Simulation summary

crystal  symmetry  system  functional  remark  net magnetic moment μ [μB/atom]  lab value
Hf2MnNi3  No. 166  -  DFT (PBEsol)  -  0.40  -
MnFeGe  No. 59  -  DFT (r2SCAN)  -  1.83  -
CsMnC3N3  No. 225  uniaxial [111] strain of -0.75%  DFT (PBEsol)  -  0.12  -
FeCu3  No. 139  in the unit cell of FeIr3  HSE03  -  0.86  -
TiFe2In  P4/mmm  -  DFT (PBEsol)  -  0.26  -
C14H24N2NiO15P4  No. 15  (001) plane strained biaxially by -1%  DFT (r2SCAN)  -  0.03  -
CdCr2SnO6  No. 146  -  DFT (r2SCAN)  -  0.60  -
manganese diboride  No. 191  uniaxial [0001] strain of +2.4%  DFT (r2SCAN)  -  0.00  unstrained MnB2 (AlB2 type, P6/mmm): saturation moment per atom 0.0833 μB (bulk magnetic measurements)
iron diboride  No. 191  -  DFT (r2SCAN)  -  0.31  -
Co6PtGe4  P3m1  +3% biaxial strain in the (0001) plane  DFT (r2SCAN)  doubtful: this method may have relaxed the cell to another structure than the given one  0.74  -
CrAu3  Pm-3m  -2% biaxial strain in the (001) plane  DFT (r2SCAN)  -  1.15  -
PbVO3  P21/m  spins alternating (010) planes  TM  -  0.00  -